DFT results

## Ga5Ir6Ti in Immm
r²SCAN results
n(Ti 3d) per atom summed over filled states: 2.7
centre of gravity of the occupied Ti 3d states with respect to the Fermi energy: -3.39 eV
n(Ir 5d) per atom summed over filled states: 8.1
centre of gravity of the occupied Ir 5d states with respect to the Fermi energy: -3.33 eV
n(Ga 4s) per atom summed over filled states: 1.0
centre of gravity of the occupied Ga 4s states with respect to the Fermi energy: -8.40 eV

## K3WOS4H in Pmn21
r2SCAN+rVV10 results
shear modulus μ: 12.4 GPa
E-modulus: 31.1 GPa
Poisson's ratio ν: 0.26
crystal density: 3.06 g cm⁻³
bulk modulus of elasticity: 21.6 GPa
AU: 0.05

## FeCaTeO6 in P312
r2SCAN+U results
elastic tensor component C11: 230 GPa
elastic tensor component C12: 111 GPa
elastic tensor component C13: 57.4 GPa
elastic tensor component C33: 121 GPa
elastic tensor component C44: 46.0 GPa
elastic tensor component C15: -15.3 GPa

## Bi2LuO4I in P4/mmm
r²SCAN results
K0: 75 GPa